First-principles data

[r²SCAN+rVV10] bismuth sulfide Bi3S4 (C2/m), (40-1)-oriented surface, terminated by a half layer of Bi over S: Δz of surface Bi (positive away from the slab center) = -0.73 angstrom